First-principles data

r2SCAN, for the best-conducting or the mean polarisation run on Nb3Cr3N [Fd-3m, cubic] (remark: above a zero of ε1 at 10.76 eV that is too damped to count) finished: lowest plasmon excitation energy (polarization-averaged or polarized along the best-conducting direction) = 20.22 eV
r2SCAN, for the best-conducting or the mean polarisation run on Sc4ZrN4 [I4/m, tetragonal] (remark: above a zero of ε1 at 2.09 eV that is too damped to count) finished: lowest plasmon excitation energy (polarization-averaged or polarized along the best-conducting direction) = 13.89 eV
PBEsol, for the best-conducting or the mean polarisation run on Y4Pd3Al16 [P4/mmm, tetragonal], wavelength: 633, thickness: 10 (remark: above a zero of ε1 at 0.57 eV that is too damped to count) finished: lowest plasmon excitation energy (polarization-averaged or polarized along the best-conducting direction) = 14.86 eV
r2SCAN, for the best-conducting or the mean polarisation run on CaLaGe3 [Fmmm] (remark: above a zero of ε1 at 0.42 eV that is too damped to count) finished: lowest plasmon excitation energy (polarization-averaged or polarized along the best-conducting direction) = 13.25 eV